First-principles data

formula	case	theory	remark	result
SiMe3(NHSiMe3) adsorbed on bare α-Al2O3(0001)	coverage 0.73 per nm², intact	ωB97M-V//r2SCAN+rVV10	not checked against measurements	ΔE_ads (negative means binding) -2.01 eV
single gas-phase pair of neutral Ba and Au atoms	lowest electronic state found, spin-unrestricted	scalar-relativistic r2SCAN	-	net number of unpaired spins at a separation of 0.4 Å 3; net number of unpaired spins at a separation of 0.45 Å 3; net number of unpaired spins at a separation of 0.5 Å 1; net number of unpaired spins at a separation of 0.6 Å 3; net number of unpaired spins at a separation of 0.7 Å 3; net number of unpaired spins at a separation of 0.8 Å 5
SiH4 adsorbed on the CH3CH(CH3)O-precovered, Si-terminated C54-TiSi2(111) surface (4.4 CH3CH(CH3)O/nm²)	1.36 nm² cell	rev-vdW-DF2	this method missed its lab check on clean surfaces; the surface itself rearranges; the layer rearranges into a lower form than its reference; an adsorbed state may be short-lived; it may split as it lands; the search may have missed a lower arrangement of the layer	binding energy to the surface (negative if bound) -0.15 eV
polar orthorhombic HfO2 (space group 29) with a cation-site Sn fraction of 6.25%	(111) film at +2% biaxial strain, one quasi-random Hf30Sn2O64 cell, single domain, axis 1 the long one and 3 along the polarization as counted from fluorite	r2SCAN+rVV10	-	clamped-ion piezoelectric constant e33 0.58 C/m²; e33 − e33^(0), with e33^(0) the clamped-ion term -2.54 C/m²; unrelaxed-ion elastic constant C33 438 GPa
the gas-phase reaction ZnMe(NHEt) → ZnMe + NHEt	-	a collision-limit estimate on CCSD(T)//PBE0-D3(BJ)	not checked against measurements	log10(k∞,max/s⁻¹) at 200 °C -19.4; log10(k∞,max/s⁻¹) at 300 °C -12.9; log10(k∞,max/s⁻¹) at 400 °C -8.3
gas-phase dissociation CuH(vtms) → Cu(vtms) + H	vtms: vinyltrimethylsilane	ωB97M-V//ωB97X-D3(BJ)	not checked against measurements	bond dissociation energy D_0 3.57 eV
C2H5 adsorbed on Rh(211)	-	r2SCAN+rVV10//rev-vdW-DF2	the same calculation in rev-vdW-DF2 missed its lab check; the slab's lower magnetic state isn't used	formation energy ΔE_f with respect to gaseous CH4 and H2 0.56 eV
the gas-phase reaction AlH2(iPr) → AlH2 + iPr	-	ωB97M-V//PBE0-D3(BJ)	not checked against measurements	bond dissociation energy at 298 K (as an enthalpy) 305.5 kJ mol⁻¹; ΔG_r at 298 K and 1 bar 257 kJ mol⁻¹; ΔG_r at 500 K and 1 bar 223 kJ mol⁻¹; ΔG_r at 700 K and 1 bar 190 kJ mol⁻¹